surface species SiHN(C(CH3)(NCH3))(CH3) on mixed-terminated (Ni/Si) NiSi(111) | rev-vdW-DF2 (remark: the surface itself rearranges) | shortest adsorbate-to-substrate N–Si bond distance 1.77 Å | shortest adsorbate-to-substrate C–Si bond distance 2.02 Å | shortest adsorbate-to-substrate Si–Ni bond distance 2.23 Å | d_min(Si_ads-Si_surf) 2.32 Å | r_max(C–N), adsorbate-internal bonds 1.58 Å | C–C bond length in the adsorbate 1.52 Å
SiH3N(CH3)2 adsorbed on the Si-terminated CoSi2(111) surface | rev-vdW-DF2 | shortest adsorbate-to-substrate N–Si bond distance 2.06 Å | r(C–N) within the adsorbate 1.49 Å | r(N–Si) within the adsorbate 1.83 Å | r_max(Si–H), adsorbate-internal bonds 1.50 Å